Ir4CoAl5 (space group P4/mmm) | BEEF-vdW | density of states within about 0.2 eV of the Fermi energy: 0.217 states/eV per atom | spin polarization P close to the Fermi level: 16.91 % | highest spin magnetic moment among all atomic sites: 0.523 μ_B
AgZnGa (space group P3m1), (11-20) surface, 5.8 Å film | HSE06 (remark: doubtful) | density of states within about 0.2 eV of the Fermi energy: 0.312 states/eV per atom
YScCu2Ga2 (space group P-3m1), (11-20) surface, 4.2 Å film | HSE06 | density of states within about 0.2 eV of the Fermi energy: 0.649 states/eV per atom
ScS (scandium monosulfide) (space group P63/mmc, hexagonal), (10-10) surface plane, 9.2 Å film | PBEsol | density of states within about 0.2 eV of the Fermi energy: 0.617 states/eV per atom
HfZr2C3 (hafnium zirconium carbide), (10-10)-oriented film, about 11 Å thick ({211} on the underlying cubic axes) | r2SCAN | density of states within about 0.2 eV of the Fermi energy: 0.410 states/eV per atom
Ag4Al3 (space group Immm), (100) surface, 7.6 Å film | PBEsol | density of states within about 0.2 eV of the Fermi energy: 0.307 states/eV per atom
α-iron disilicide | r2SCAN | density of states within about 0.2 eV of the Fermi energy: 0.384 states/eV per atom | ⟨vF⟩: 2.549 10⁵ m/s
HfTe2 (space group R-3m), sheet, 1 layer | r²SCAN+D3(BJ) | density of states within about 0.2 eV of the Fermi energy: 0.192 states/eV per atom
MgInAl (space group P4/nmm), (100) surface, 7.7 Å film | LDA (remark: doubtful) | density of states within about 0.2 eV of the Fermi energy: 0.516 states/eV per atom
Nb5WMn4 (space group P4/mmm), (101) surface, 12.0 Å film | PBEsol | density of states within about 0.2 eV of the Fermi energy: 0.738 states/eV per atom | spin polarization P close to the Fermi level: -3.35 % | highest spin magnetic moment among all atomic sites: 3.555 μ_B
intermetallic W6Ag (space group C2/m, monoclinic) | optB88-vdW | density of states within about 0.2 eV of the Fermi energy: 0.551 states/eV per atom
Ni8N (space group Fm-3m), (111) surface, 16.4 Å film | optPBE-vdW | density of states within about 0.2 eV of the Fermi energy: 1.467 states/eV per atom | spin polarization P close to the Fermi level: -43.37 % | highest spin magnetic moment among all atomic sites: 0.675 μ_B
intermetallic Ti2NbAl5 (100) surface (space group I4/mmm, tetragonal), 9.8 Å film | r2SCAN | density of states within about 0.2 eV of the Fermi energy: 0.588 states/eV per atom
intermetallic CeSn (10-10) surface (space group P63/mmc, hexagonal), 15.1 Å film | HSE06 | density of states within about 0.2 eV of the Fermi energy: 0.900 states/eV per atom
PtCu2Al (space group I-4m2), (100) surface, 7.5 Å film | HISS | density of states within about 0.2 eV of the Fermi energy: 0.280 states/eV per atom
intermetallic BaPtGa3 (100) surface (space group I4mm, tetragonal), 8.9 Å film | HSE06 (remark: doubtful) | density of states within about 0.2 eV of the Fermi energy: 0.418 states/eV per atom
Sc5Au4In (space group P4/mmm), (101) surface, 9.9 Å film | PBEsol | density of states within about 0.2 eV of the Fermi energy: 0.988 states/eV per atom
Mg2Pt (space group I4/mcm), (101) surface, 10.5 Å film | r²SCAN+SOC (remark: doubtful) | density of states within about 0.2 eV of the Fermi energy: 0.384 states/eV per atom
intermetallic Mg4Pd3Au (space group R-3m, rhombohedral) | LDA | density of states within about 0.2 eV of the Fermi energy: 0.335 states/eV per atom
intermetallic Y3NiIn2Ga3 (10-10) surface (space group P-62m, hexagonal), 12.3 Å film | BEEF-vdW | density of states within about 0.2 eV of the Fermi energy: 0.590 states/eV per atom
Ru2BiO6 (ruthenium bismuth oxide) (space group P-31m, trigonal) | HSE06 | density of states within about 0.2 eV of the Fermi energy: 0.655 states/eV per atom
MnRhCoGa (space group F-43m), (110) surface, 4.1 Å film | HSE06 | density of states within about 0.2 eV of the Fermi energy: 0.404 states/eV per atom | spin polarization P close to the Fermi level: -28.78 % | highest spin magnetic moment among all atomic sites: 4.147 μ_B
Ti2InAl (space group P4/mmm), (110) surface, 8.1 Å film | WC | density of states within about 0.2 eV of the Fermi energy: 1.073 states/eV per atom
Ti8C3N2 (110) surface (space group C2/m, monoclinic), 10.2 Å film | r²SCAN+D3(BJ)-ATM | density of states within about 0.2 eV of the Fermi energy: 0.761 states/eV per atom